α-quartz silicon dioxide [P3_221], P–Mg complex (PSi–MgSi), total magnetic moment 1 μB for q = -2 and 0 μB for q = -3
functional: DD-r2SCAN
remark: one charge is never the lowest (negative U); the pair isn't bound at some charges; an unsure charge correction; one vibration describes it poorly; such values missed their lab check
Huang–Rhys factor on the q = -2 potential energy surface, starting from the q = -3 structure: 58
effective phonon energy ħΩ in charge state -2, along the -2/-3 configuration coordinate: 50 meV
Huang–Rhys factor on the q = -3 potential energy surface, starting from the q = -2 structure: 47
effective phonon energy ħΩ in charge state -3, along the -2/-3 configuration coordinate: 61 meV
emission bandwidth at 0 K for hole capture by a center of charge -3: 0.53 eV

m-hafnia, Al–Al complex (AlHf–AlHf), spin state with total moment 0 μB for defect charge 0 and 1 μB for defect charge -1, metastable form of the defect at charge -1
functional: HISS
remark: a lower electronic state was found; one charge is never the lowest (negative U); one vibration describes it poorly; such values missed their lab check
Huang–Rhys factor on the q = 0 potential energy surface, starting from the q = -1 structure: 62
effective phonon energy ħΩ in charge state 0, along the 0/-1 configuration coordinate: 66 meV
effective phonon energy ħΩ in charge state -1, along the 0/-1 configuration coordinate: 29 meV